Simulation summary

Fe3Ni7 in C2/m, (110) surface, 13.4 Å film
functional: r2SCAN meta-GGA
density of states within about 0.2 eV of the Fermi level: 0.656 states/eV per atom
spin polarisation near the Fermi level: -61.87 %
largest spin moment on one atom: 3.321 μB

Ti2TaNbN4 in I4/mmm, (100) surface, 4.3 Å film
functional: HSEsol
density of states within about 0.2 eV of the Fermi level: 0.438 states/eV per atom

YNbN2 in P6_3/mmc, (11-20) surface, 7.9 Å film
functional: MS1
density of states within about 0.2 eV of the Fermi level: 0.359 states/eV per atom

Fe3Al4 in I4/mmm
functional: HSE06 hybrid DFT
density of states within about 0.2 eV of the Fermi level: 0.294 states/eV per atom
spin polarisation near the Fermi level: -27.85 %
largest spin moment on one atom: 2.662 μB